Calculated properties

r2SCAN predicts that Li7P5 (I-42m) has an average volume per atom of 16.1 Å^3/atom.

r2SCAN+rVV10 gives GdPd3Te6 (R-3, rhombohedral) an average volume per atom of 27.6 Å^3/atom.

r2SCAN gives TaOsBe (P-62m, hexagonal) an average volume per atom of 14.1 Å^3/atom.

vdW-DF3-opt2 predicts that PbBiS2F (P4/nmm, tetragonal) has an average volume per atom of 22.7 Å^3/atom.

HSEsol predicts that lead chloroiodide (Pnma, orthorhombic) has an average volume per atom of 30.3 Å^3/atom.

r2SCAN gives Li2RaEuH6 (P4/mmm) an average volume per atom of 12.1 Å^3/atom.

r2SCAN gives LiLuAu2Cl6 (P-1, triclinic) an average volume per atom of 26.3 Å^3/atom.

r2SCAN gives NaW2N3 (R3m, rhombohedral) an average volume per atom of 10.6 Å^3/atom.

r2SCAN+U gives CsRbNi2F6 (Fm-3m, cubic) an average volume per atom of 14.2 Å^3/atom.

r2SCANh gives K2LiLuP2 (P-4m2) an average volume per atom of 25.9 Å^3/atom.

r2SCAN gives Ca2Au9Zn8 (R-3m) an average volume per atom of 17.8 Å^3/atom.

r2SCAN+U predicts that Na4Fe5O10 (P1) has an average volume per atom of 11.1 Å^3/atom.